According to HSE06 hybrid DFT, V_O + H near the interface of a-SiO2 on a-InGaZnO4 (model 2) (2.3 Å into the amorphous InGaZnO4 from interface 1) (remark: one site in one model; the defect moves or rebonds away from this site; an unsure charge correction; a lower structure may be missing; the passivant doesn't stay bonded at the defect; a nearby site is lower; a lower state of another sort isn't counted; includes a wider rearrangement of the stack; not checked against measurements) has an energy change on passivation, atoms exchanged with H2 molecules, Fermi level at midgap of amorphous InGaZnO4 (negative if exothermic) of -1.58 eV.